With PET-OMat-S (machine-learned potential), we obtain for Ni₄BC in P4/mmm, no. 123 an enthalpy of formation of 0.01 eV per atom.
Calculations on Pd₅AlGe in P4/mmm, no. 123 with MACE-MPA-0 (machine-learned potential) yield an enthalpy of formation of -0.59 eV per atom.
Calculations on MoRh₅ in P6̄2m, no. 189 with DFT-LDA yield an enthalpy of formation of -0.18 eV per atom.
With r2SCAN+SOC, we obtain for YLi₅F₈ in I4̄m2, no. 119 an enthalpy of formation of -3.48 eV per atom.